Simulation summary

formula  space group  system  theory  remark  nuclear quadrupole coupling constant e²qQ/h of ⁶³Cu [MHz]
BN  F-43m  Cu on B's site, charge -1, spin 1/2, about Cs symmetry, nucleus: Cu with 4 N at 1.81 to 1.82 Å, part of the defect and with the most spin  PBEsol on HSE06 geometries  not checked against measurements  32.3